Simulation summary

When Ir6 Si5 Zr3 [Pmmn, No. 59] is calculated with r2SCAN meta-GGA, the mean Bader basin volume (Zr) is 13.4 Å³, the mean Bader basin volume (Ir) is 21.0 Å³ and the mean Bader basin volume (Si) is 10.7 Å³. When O4 Ra2 Sn1 [I4/mmm, No. 139] is calculated with r2SCAN meta-GGA, the mean Bader basin volume (Ra) is 27.1 Å³, the mean Bader basin volume (Sn) is 9.9 Å³ and the mean Bader basin volume (O) is 14.5 Å³. When Cu1 Rh1 Zr2 [P21/m, No. 11] is calculated with r2SCAN meta-GGA, the mean Bader basin volume (Zr) is 14.7 Å³, the mean Bader basin volume (Rh) is 24.0 Å³ and the mean Bader basin volume (Cu) is 18.1 Å³. When Ag1 K4 Np3 O12 [Im-3m, No. 229] is calculated with r2SCAN+U, the mean Bader basin volume (K) is 18.4 Å³, the mean Bader basin volume (Ag) is 16.4 Å³, the mean Bader basin volume (Np) is 13.8 Å³ and the mean Bader basin volume (O) is 14.8 Å³. When B2 Pt3 [R-3c, No. 167] is calculated with r2SCAN meta-GGA, the mean Bader basin volume (Pt) is 16.4 Å³ and the mean Bader basin volume (B) is 6.2 Å³. We ran r2SCAN meta-GGA on MnNiSb2 [P-3m1] and found that its mean Bader basin volume (Mn) is 13.2 Å³, its mean Bader basin volume (Ni) is 13.4 Å³ and its mean Bader basin volume (Sb) is 25.3 Å³. When Mg4Pt3Au [R-3m] is calculated with r2SCAN meta-GGA, the mean Bader basin volume (Mg) is 5.2 Å³, the mean Bader basin volume (Pt) is 27.0 Å³ and the mean Bader basin volume (Au) is 26.0 Å³. We ran r2SCAN+rVV10 on C8H5BrO4 [P-1] and found that its mean Bader basin volume (C) is 8.8 Å³, its mean Bader basin volume (H) is 4.0 Å³, its mean Bader basin volume (O) is 15.7 Å³ and its mean Bader basin volume (Br) is 34.0 Å³. When As2 Ni1 Pt1 Sc2 [Pm, No. 6] is calculated with r2SCAN meta-GGA, the mean Bader basin volume (Sc) is 10.7 Å³, the mean Bader basin volume (Ni) is 15.3 Å³, the mean Bader basin volume (Pt) is 23.4 Å³ and the mean Bader basin volume (As) is 23.1 Å³. We ran r2SCAN meta-GGA on Al1 Au4 Sn1 [C2/m, No. 12] and found that its mean Bader basin volume (Au) is 21.4 Å³, its mean Bader basin volume (Al) is 7.4 Å³ and its mean Bader basin volume (Sn) is 17.7 Å³. We ran r2SCAN+rVV10 on Ca2La3Sb3 [P63/mcm] and found that its mean Bader basin volume (Ca) is 15.4 Å³, its mean Bader basin volume (La) is 28.8 Å³ and its mean Bader basin volume (Sb) is 43.9 Å³. When Au1 Ge4 Ir3 La2 [P-4m2, No. 115] is calculated with r2SCAN meta-GGA, the mean Bader basin volume (La) is 20.7 Å³, the mean Bader basin volume (Ir) is 22.8 Å³, the mean Bader basin volume (Au) is 21.5 Å³ and the mean Bader basin volume (Ge) is 15.4 Å³. We ran r2SCAN+rVV10 on As2 La3 S1 [Immm, No. 71] and found that its mean Bader basin volume (La) is 22.9 Å³, its mean Bader basin volume (As) is 34.7 Å³ and its mean Bader basin volume (S) is 30.2 Å³. We ran r2SCAN meta-GGA on CrB-type NbB [Cmcm] and found that its mean Bader basin volume (Nb) is 13.0 Å³ and its mean Bader basin volume (B) is 9.8 Å³. We ran r2SCAN meta-GGA on Ir1 Ru1 Si2 Sr1 [I-4m2, No. 119] and found that its mean Bader basin volume (Sr) is 17.1 Å³, its mean Bader basin volume (Ru) is 19.9 Å³, its mean Bader basin volume (Ir) is 23.8 Å³ and its mean Bader basin volume (Si) is 14.8 Å³. When Ca2 Ni3 Zn1 [P63/mmc, No. 194] is calculated with r2SCAN meta-GGA, the mean Bader basin volume (Ca) is 13.0 Å³, the mean Bader basin volume (Ni) is 17.7 Å³ and the mean Bader basin volume (Zn) is 16.7 Å³. We ran r2SCAN+rVV10 on C13H10CuN2O4 [P21, No. 4] and found that its mean Bader basin volume (N) is 15.6 Å³, its mean Bader basin volume (H) is 6.0 Å³, its mean Bader basin volume (Cu) is 9.9 Å³, its mean Bader basin volume (C) is 9.2 Å³ and its mean Bader basin volume (O) is 15.3 Å³. When Ni3Cu2 [R-3m] is calculated with r2SCAN meta-GGA, the mean Bader basin volume (Ni) is 10.8 Å³ and the mean Bader basin volume (Cu) is 11.0 Å³. We ran r2SCAN+U on Cs4NaNp3O12 [I4/mmm] and found that its mean Bader basin volume (Cs) is 29.4 Å³, its mean Bader basin volume (Na) is 9.6 Å³, its mean Bader basin volume (Np) is 14.0 Å³ and its mean Bader basin volume (O) is 14.8 Å³. We ran r2SCAN meta-GGA on Ba3 Nb16 O23 [Cmmm, No. 65] and found that its mean Bader basin volume (Ba) is 22.2 Å³, its mean Bader basin volume (Nb) is 12.5 Å³ and its mean Bader basin volume (O) is 12.1 Å³. We ran r2SCAN meta-GGA on Li2CrO4·2H2O [P212121, No. 19] and found that its mean Bader basin volume (Li) is 3.1 Å³, its mean Bader basin volume (Cr) is 7.1 Å³, its mean Bader basin volume (O) is 17.4 Å³ and its mean Bader basin volume (H) is 1.9 Å³. We ran r2SCAN meta-GGA on O8 S2 Sn1 Zn1 [R-3, No. 148] and found that its mean Bader basin volume (Zn) is 8.6 Å³, its mean Bader basin volume (Sn) is 19.4 Å³, its mean Bader basin volume (S) is 3.4 Å³ and its mean Bader basin volume (O) is 13.3 Å³. When Ni2 Rh4 Zn1 [C2/m, No. 12] is calculated with r2SCAN meta-GGA, the mean Bader basin volume (Ni) is 10.6 Å³, the mean Bader basin volume (Rh) is 14.7 Å³ and the mean Bader basin volume (Zn) is 10.4 Å³. When W3Mo [Fm-3m] is calculated with r2SCAN meta-GGA, the mean Bader basin volume (W) is 16.2 Å³ and the mean Bader basin volume (Mo) is 14.7 Å³. We ran r2SCAN meta-GGA on Ca2 Ga4 Pd1 Zn3 [P-4m2, No. 115] and found that its mean Bader basin volume (Ca) is 14.4 Å³, its mean Bader basin volume (Pd) is 22.6 Å³, its mean Bader basin volume (Zn) is 18.6 Å³ and its mean Bader basin volume (Ga) is 20.2 Å³. When SbH3C2O4F6 [Cc, No. 9] is calculated with r2SCAN+rVV10, the mean Bader basin volume (Sb) is 8.1 Å³, the mean Bader basin volume (H) is 1.3 Å³, the mean Bader basin volume (C) is 4.5 Å³, the mean Bader basin volume (O) is 15.6 Å³ and the mean Bader basin volume (F) is 14.8 Å³. When Hf1 N4 Ta2 [Cmcm, No. 63] is calculated with r2SCAN meta-GGA, the mean Bader basin volume (Hf) is 10.4 Å³, the mean Bader basin volume (Ta) is 10.3 Å³ and the mean Bader basin volume (N) is 11.7 Å³. When Cl7 Cr2 Rb3 [I4/mmm, No. 139] is calculated with r2SCAN+U+rVV10, the mean Bader basin volume (Rb) is 27.2 Å³, the mean Bader basin volume (Cr) is 10.9 Å³ and the mean Bader basin volume (Cl) is 29.8 Å³. When MnTi2O4 [I41/a] is calculated with r2SCAN+U, the mean Bader basin volume (Mn) is 12.1 Å³, the mean Bader basin volume (Ti) is 8.2 Å³ and the mean Bader basin volume (O) is 13.3 Å³. When CeHg2I8 [C2/m] is calculated with r2SCAN+rVV10, the mean Bader basin volume (Ce) is 20.5 Å³, the mean Bader basin volume (Hg) is 27.5 Å³ and the mean Bader basin volume (I) is 47.7 Å³. We ran r2SCAN+rVV10 on Hf1 Se4 Sr2 [Pbam, No. 55] and found that its mean Bader basin volume (Sr) is 19.5 Å³, its mean Bader basin volume (Hf) is 13.7 Å³ and its mean Bader basin volume (Se) is 35.5 Å³. When H6 K2 Li1 Rh1 [P-3m1, No. 164] is calculated with r2SCAN meta-GGA, the mean Bader basin volume (K) is 22.8 Å³, the mean Bader basin volume (Li) is 3.5 Å³, the mean Bader basin volume (Rh) is 17.9 Å³ and the mean Bader basin volume (H) is 11.9 Å³.